According to r²SCAN, RbAgF3 (I4/mcm, no. 140) has a formation energy of -2.1 eV per atom.
At the HSE level, BaPbZr2O6 (Amm2, no. 38) shows a formation energy of -3.0 eV per atom.
According to r²SCAN, Y2BiThO4 (P4/mmm) has a formation energy of -3.4 eV per atom.
According to r²SCAN, LuNiSn4 (Cmmm, no. 65) has a formation energy of -0.3 eV per atom.
According to r²SCAN, CsCo2As2 (I4/mmm) has a formation energy of -0.4 eV per atom.
At the vdW-DF-cx level, AgAuBr2 (Pccm, no. 49) shows a formation energy of -0.2 eV per atom.
At the r²SCAN+rVV10 level, Y6C2I7 (C2/m, no. 12) shows a formation energy of -1.3 eV per atom.
At the r²SCAN level, ZnBe2N2 (P-3m1, no. 164) shows a formation energy of -0.7 eV per atom.
According to r²SCAN+rVV10, Ag4I3Cl (Pm-3m, no. 221) has a formation energy of -0.3 eV per atom.
At the r²SCAN level, YPd2Be3 (Amm2) shows a formation energy of -0.5 eV per atom.
At the r²SCAN level, Zn(SeCN)2 (I-4, no. 82) shows a formation energy of 0.1 eV per atom.
According to r²SCAN+rVV10, PdAsSe (C2/c, no. 15) has a formation energy of -0.3 eV per atom.
At the r²SCAN+rVV10 level, LiBePdBr5 (Pm, no. 6) shows a formation energy of -0.9 eV per atom.
At the r²SCAN+rVV10 level, RbBeP (P6_3/mmc, no. 194) shows a formation energy of -0.5 eV per atom.
According to r²SCAN, La3Lu (I4/mmm) has a formation energy of 0.0 eV per atom.
At the r²SCAN+D4 level, Sb3AsO2S4 (P1, no. 1) shows a formation energy of -0.6 eV per atom.
According to r²SCAN, SmCrS3 (Pnma) has a formation energy of -1.7 eV per atom.
According to r²SCAN, Rb2Au3 (P4_332, no. 212) has a formation energy of -0.2 eV per atom.
At the r²SCAN level, Nd3Gd(BO3)4 (P1, no. 1) shows a formation energy of -3.3 eV per atom.
According to GGA-PBEsol, KMg2Cd2As3 (R-3m, no. 166) has a formation energy of -0.4 eV per atom.
According to r²SCAN+rVV10, SrAgSn (P6_3/mmc, no. 194) has a formation energy of -0.5 eV per atom.
At the GGA-PBEsol level, RbCu2Si (R-3m, no. 166) shows a formation energy of 0.0 eV per atom.
According to r²SCAN, SrMg4Ga (Cmcm, no. 63) has a formation energy of -0.2 eV per atom.
At the r²SCAN+rVV10 level, TlHgBr3 (P4/mmm, no. 123) shows a formation energy of -0.7 eV per atom.